Computed values

Within HSE06, Si on C's site next to vanadium (V, which isn't a vacancy) on Si's site in 4H-SiC (P63mc) (4H polytype, charge +2, spin 1/2, on the hexagonal site of C and the hexagonal site of Si, about Cs symmetry, nucleus: Si with 4 C at 1.82 to 1.95 Å and 1 V at 2.42 Å, 2.42 Å from the atom with the most spin, mean of 2 alike) (remark: the isotropic part lacks core polarization) is found to have a ²⁹Si Fermi contact term of 3.73 MHz and a ²⁹Si anisotropic hyperfine parameter b (with A∥ = a + 2b) of -1.20 MHz. A vacancy of Si next to interstitial Li in diamond cubic Si (Fd-3m) (charge +1, spin 1, about C3v symmetry, nucleus: Si with 4 Si at 2.36 Å, 5.82 Å from the atom with the most spin, mean of 3 alike) was studied in r2SCAN on HSE06 geometries (remark: the isotropic part lacks core polarization), where its ²⁹Si Fermi contact term equals -4.70 MHz and its ²⁹Si anisotropic hyperfine parameter b (with A∥ = a + 2b) equals -0.88 MHz.